DFT results

formula	symmetry	system	measured	theory	result
defect chalcopyrite CdGa2Se4	I-4	-	density = 5.32 g/cm³ (defect chalcopyrite)	r²SCAN	density ρ 5.16 g/cc; energy above the lowest-energy combination of other phases -19 meV per atom; cohesive energy per atom 3.16 eV per atom
tetragonal Hf2 Zn1	I4/mmm, tetragonal	-	-	r²SCAN	density ρ 11.98 g/cc; energy above the lowest-energy combination of other phases -14 meV per atom; cohesive energy per atom 4.93 eV per atom; N(E_F) 0.67 per eV per atom
MnNiSi2	P21	-	-	r²SCAN	density ρ 6.26 g/cc; energy above the lowest-energy combination of other phases 32 meV per atom; cohesive energy per atom 4.68 eV per atom; N(E_F) 0.18 per eV per atom
monoclinic Ge3 Ni1 Th1	P2/m, monoclinic	-	-	r²SCAN	density ρ 8.93 g/cc; energy above the lowest-energy combination of other phases 26 meV per atom; cohesive energy per atom 5.02 eV per atom; N(E_F) 0.31 per eV per atom
Cu2Sb-type MnAlGe	P4/nmm	-	density = 5.65 g/cm³ (tetragonal)	r²SCAN	density ρ 5.77 g/cc; energy above the lowest-energy combination of other phases 19 meV per atom; cohesive energy per atom 3.76 eV per atom; N(E_F) 0.31 per eV per atom
alpha-ThSi2-type LaGe2	-	-	density = 7.059 g/cm³ (α-ThSi2 type, pycnometric)	r²SCAN	density ρ 6.52 g/cc; energy above the lowest-energy combination of other phases 16 meV per atom; cohesive energy per atom 4.64 eV per atom; N(E_F) 0.39 per eV per atom
CaRh2O4	Pnma	-	-	r²SCAN+rVV10	density ρ 6.86 g/cc; energy above the lowest-energy combination of other phases -53 meV per atom; cohesive energy per atom 5.32 eV per atom
CuScSeS	C2/m	-	-	r²SCAN	density ρ 4.65 g/cc; energy above the lowest-energy combination of other phases 1 meV per atom; cohesive energy per atom 4.74 eV per atom
cubic Ca1 Cu3 O12 Sn4	Im-3, cubic	-	-	r²SCAN+U+rVV10	density ρ 6.67 g/cc; energy above the lowest-energy combination of other phases 15 meV per atom
tetragonal Ac1 O4 Ta1	I4_1/a, tetragonal	-	-	r²SCAN	density ρ 8.54 g/cc; energy above the lowest-energy combination of other phases 25 meV per atom; cohesive energy per atom 7.31 eV per atom
triclinic Bi1 O6 V2	P-1, triclinic	-	-	r²SCAN+U	density ρ 6.02 g/cc
orthorhombic Ir5 Y6	Immm, orthorhombic	-	-	r²SCAN	density ρ 10.48 g/cc; energy above the lowest-energy combination of other phases 11 meV per atom; cohesive energy per atom 6.34 eV per atom; N(E_F) 0.42 per eV per atom
orthorhombic O5 Sr3 Ti1	Pmmn, orthorhombic	spin-restricted	-	r²SCAN+rVV10	density ρ 4.97 g/cc; cohesive energy per atom 6.03 eV per atom
orthorhombic B2 Mo1 Ti1	Amm2, orthorhombic	-	-	r²SCAN	density ρ 6.70 g/cc; energy above the lowest-energy combination of other phases -16 meV per atom; cohesive energy per atom 6.54 eV per atom; N(E_F) 0.17 per eV per atom
tetragonal Ga1 Ni1 Ta4	P4/nbm, tetragonal	-	-	r²SCAN	density ρ 14.60 g/cc; energy above the lowest-energy combination of other phases 14 meV per atom; cohesive energy per atom 6.82 eV per atom; N(E_F) 0.67 per eV per atom
NdBO3	P-1	-	-	r²SCAN	density ρ 5.52 g/cc; energy above the lowest-energy combination of other phases 6 meV per atom
Ca5Sb3Cl	P63/mcm	-	-	r²SCAN+rVV10	density ρ 4.01 g/cc; cohesive energy per atom 3.86 eV per atom
hexagonal Mn3 Ru1 Ta2	P6_3/mmc, hexagonal	-	-	r²SCAN	density ρ 12.15 g/cc; energy above the lowest-energy combination of other phases 21 meV per atom; cohesive energy per atom 5.50 eV per atom; N(E_F) 0.74 per eV per atom
Mn2Ir	Cmcm	-	-	r²SCAN	density ρ 12.10 g/cc; energy above the lowest-energy combination of other phases -9 meV per atom; cohesive energy per atom 4.94 eV per atom; N(E_F) 0.45 per eV per atom
Fe2CoAl	F-43m	-	-	r²SCAN	density ρ 7.04 g/cc; energy above the lowest-energy combination of other phases 69 meV per atom; cohesive energy per atom 4.63 eV per atom; N(E_F) 0.80 per eV per atom
monoclinic Cd1 Cu2 Se2 Sn1 Te2	C2, monoclinic	-	-	r²SCAN+rVV10	density ρ 5.95 g/cc; energy above the lowest-energy combination of other phases 24 meV per atom; cohesive energy per atom 3.25 eV per atom
cubic Bi1 Li1 Pt1	F-43m, cubic	-	-	r²SCAN	density ρ 10.75 g/cc; energy above the lowest-energy combination of other phases 32 meV per atom; cohesive energy per atom 3.65 eV per atom; N(E_F) 0.46 per eV per atom
3R-NbSe2	R3m, rhombohedral	-	NbSe2 (P63/mmc): density = 6480 kg/m³	rev-vdW-DF2	density ρ 6.36 g/cc; energy above the lowest-energy combination of other phases 5 meV per atom; N(E_F) 0.96 per eV per atom
Hf2Ge	I4/mcm	-	-	r²SCAN	density ρ 12.39 g/cc; energy above the lowest-energy combination of other phases -55 meV per atom; cohesive energy per atom 6.25 eV per atom; N(E_F) 0.37 per eV per atom
orthorhombic Co2 Ge3 Sc3	Cmcm, orthorhombic	-	-	r²SCAN	density ρ 5.93 g/cc; energy above the lowest-energy combination of other phases 12 meV per atom; cohesive energy per atom 4.87 eV per atom; N(E_F) 0.35 per eV per atom
monoclinic Ba2 O13 Ti6	C2/m, monoclinic	-	-	r²SCAN	density ρ 4.79 g/cc; energy above the lowest-energy combination of other phases -9 meV per atom; cohesive energy per atom 6.65 eV per atom
arsenopyrite-type RuSbTe	P2_1/c, monoclinic	-	density = 8.87 g/cm³ (arsenopyrite type, 298 K, X-ray density)	r²SCAN	density ρ 8.70 g/cc; energy above the lowest-energy combination of other phases 18 meV per atom; cohesive energy per atom 4.06 eV per atom
tetragonal O2 Pb1 Sc2	I4/mmm, tetragonal	-	-	r²SCAN	density ρ 6.26 g/cc; energy above the lowest-energy combination of other phases 33 meV per atom; cohesive energy per atom 5.99 eV per atom; N(E_F) 0.18 per eV per atom
orthorhombic C2 Dy1 Fe1	Amm2, orthorhombic	-	-	r²SCAN	density ρ 8.16 g/cc; energy above the lowest-energy combination of other phases 20 meV per atom; N(E_F) 0.15 per eV per atom
tetragonal Ba3 Gd2 O7	I4/mmm, tetragonal	-	-	r²SCAN	density ρ 6.52 g/cc; energy above the lowest-energy combination of other phases 100 meV per atom; cohesive energy per atom 5.75 eV per atom; N(E_F) 0.12 per eV per atom
monoclinic N3 P1 Ti1	C2/c, monoclinic	spin-restricted	-	r²SCAN	density ρ 3.83 g/cc; cohesive energy per atom 5.58 eV per atom
orthorhombic Ni2Si	-	-	density = 7.4 g/cm³ (orthorhombic, 298 K)	r²SCAN	density ρ 7.56 g/cc; energy above the lowest-energy combination of other phases -44 meV per atom; cohesive energy per atom 5.19 eV per atom; N(E_F) 0.47 per eV per atom